Calculated properties

Ba2NiSi3 (P-62m), r2SCAN-optimized geometry by r2SCAN with spin–orbit coupling -> ρ₀λ product along a (constant mean free path approximation) 75.9 ×10⁻¹⁶ Ω m², ρ₀λ product along c (constant mean free path approximation) 13.4 ×10⁻¹⁶ Ω m², ρλ product (constant mean free path, from the direction-averaged conductivity) 29.7 ×10⁻¹⁶ Ω m²
Al(N(CH3)2) dissociation to Al + N(CH3)2 (all species adsorbed on Mo(110)) by RPBE//rev-vdW-DF2 (remark: this method puts whole depositions too far uphill) -> reaction energy with each species adsorbed separately -0.04 eV